Computed values

intermetallic MgRh2Al [P4/mmm] / DFT (PBEsol) / C13: 112.2 GPa / C33: 292.9 GPa / C44: 103.1 GPa / νH: 0.261 / longitudinal sound velocity vl (polycrystalline): 6.236 km s⁻¹ / vt (polycrystal): 3.547 km s⁻¹
intermetallic Fe5W3 [R32] / DFT (PBEsol) / C13: 183.9 GPa / C33: 365.7 GPa / C44: 128.4 GPa / largest atomic spin magnetic moment: 1.397 Bohr magnetons / νH: 0.300 / longitudinal sound velocity vl (polycrystalline): 5.310 km s⁻¹
ThOHI [R-3m] / rVV10 / C13: 14.12 GPa / C33: 54.26 GPa / C44: 10.88 GPa / νH: 0.257
ZnCd2Se2Te [I-4m2] / DFT-LDA / C13: 49.85 GPa / C33: 72.44 GPa / C44: 24.93 GPa / νH: 0.352 / longitudinal sound velocity vl (polycrystalline): 3.729 km s⁻¹ / vt (polycrystal): 1.784 km s⁻¹
Zr2TiAu [P4/mmm] / r2SCAN meta-GGA / C13: 109.4 GPa / C33: 148.7 GPa / C44: 72.45 GPa / νH: 0.333 / longitudinal sound velocity vl (polycrystalline): 4.517 km s⁻¹ / vt (polycrystal): 2.260 km s⁻¹
intermetallic TaRhPtZn [I-4m2] / DFT (PBEsol) / C13: 195.9 GPa / C33: 389.8 GPa / C44: 98.10 GPa / νH: 0.345
Li4CaSb2 [R-3m] / DFT (PBEsol) / C13: 11.07 GPa / C33: 65.28 GPa / C44: 21.71 GPa / νH: 0.173 / longitudinal sound velocity vl (polycrystalline): 4.508 km s⁻¹ / vt (polycrystal): 2.835 km s⁻¹
MgZnSe2 [R3m] / DFT (PBEsol) / C13: 36.22 GPa / C33: 96.76 GPa / C44: 15.87 GPa / νH: 0.340 / longitudinal sound velocity vl (polycrystalline): 4.384 km s⁻¹ / vt (polycrystal): 2.156 km s⁻¹
Al3In2PAs4 [I-4m2] / DFT (PBEsol) / C13: 52.53 GPa / C33: 95.32 GPa / C44: 44.32 GPa / νH: 0.284 / empirical Vickers hardness estimate: 5.179 GPa / longitudinal sound velocity vl (polycrystalline): 5.090 km s⁻¹
barium hafnium selenide Ba2HfSe4 [I4/mmm] / DFT (PBEsol) / C13: 27.44 GPa / C33: 102.9 GPa / C44: 17.44 GPa / νH: 0.294 / longitudinal sound velocity vl (polycrystalline): 3.809 km s⁻¹ / vt (polycrystal): 2.057 km s⁻¹
Sr4B2O6BrCl [P3m1] / DFT (PBEsol) / C13: 27.56 GPa / C33: 76.90 GPa / C44: 18.01 GPa / νH: 0.284 / longitudinal sound velocity vl (polycrystalline): 4.896 km s⁻¹ / vt (polycrystal): 2.687 km s⁻¹
AlAgSiS4 [I-4] / r2SCAN meta-GGA / C13: 37.87 GPa / C33: 61.89 GPa / C44: 32.27 GPa / νH: 0.277 / longitudinal sound velocity vl (polycrystalline): 4.801 km s⁻¹ / vt (polycrystal): 2.666 km s⁻¹
LiZnPO4 [I-4] / DFT (PBEsol) / C13: 59.62 GPa / C33: 93.83 GPa / C44: 41.19 GPa / νH: 0.313 / longitudinal sound velocity vl (polycrystalline): 5.597 km s⁻¹ / vt (polycrystal): 2.920 km s⁻¹
intermetallic Ta2CuAl [I4/mmm] / DFT (PBEsol) / C13: 143.9 GPa / C33: 226.1 GPa / C44: 134.2 GPa / polarization-averaged intraband plasma energy: 5.389 eV / Drude ħω_p (ab-plane component): 6.242 eV / direction-averaged resistivity scaling figure of merit (ρ0λ): 10.95 10⁻¹⁶ Ω m²
AlAgSiTe4 [I-4] / r2SCAN meta-GGA / C13: 26.46 GPa / C33: 48.49 GPa / C44: 26.00 GPa / νH: 0.257 / longitudinal sound velocity vl (polycrystalline): 3.305 km s⁻¹ / vt (polycrystal): 1.890 km s⁻¹
LaYS2 [P4/mmm] / HSE06 hybrid DFT / C13: 26.83 GPa / C33: 224.1 GPa / C44: 24.71 GPa / νH: 0.291 / longitudinal sound velocity vl (polycrystalline): 5.393 km s⁻¹ / vt (polycrystal): 2.927 km s⁻¹